| formula | symmetry | case | measured | theory | remark | result |
|---|---|---|---|---|---|---|
| alpha-iron disilicide | - | - | - | DFT-r2SCAN | - | lowest q = 0 optical phonon frequency ν$_{opt}$ (minus sign if imaginary) 237.7 1/cm |
| ordered ScAl$_{0.5}$Ga$_{0.5}$As$_{2}$ | P4/mmm, tetragonal | - | - | PBE+SOC | - | DOS near E$_{F}$ (about ±0.2 eV) 0.332 states/eV per atom |
| nickel trialuminide | R$\bar{3}$m, rhombohedral | +1.5% uniaxial deformation along [0001] | - | DFT-r2SCAN | - | DOS near E$_{F}$ (about ±0.2 eV) 0.308 states/eV per atom; Fermi-surface average of v$_{F}$ 7.124 10⁵ m/s; strain energy per atom 1.522 meV per atom; uniaxial tensile stress (negative in compression) 2.330 GPa |
| C3 N1 Ti4 | Pm$\bar{3}$m, cubic | biaxial ε$_{∥}$ = -1.6%, (001) plane | - | GFN1-xTB (tight binding) | - | strain energy per atom 7.584 meV per atom; average in-plane stress (tensile positive) -8.465 GPa |
| Hf1 Pt1 Se4 | P2/m, monoclinic | - | - | rVV10 | - | cell volume per atom 24.1 Å^3/atom |
| Bi4 S1 Sb2 Te8 | C2/m, monoclinic | - | - | DFT (LDA) | doubtful: it includes the strain energy of another functional's geometry | formation energy -0.21 eV atom⁻¹ |
| AgI | F-43m | - | static permittivity 10 (sphalerite) | DFT-r2SCAN | - | total (electronic + ionic) dielectric constant 6.6 |
| ordered PdSe$_{1.5}$S$_{0.5}$ | P2$_{1}$, monoclinic | - | - | DFT-r2SCAN | - | theoretical energy band gap 0.00 eV |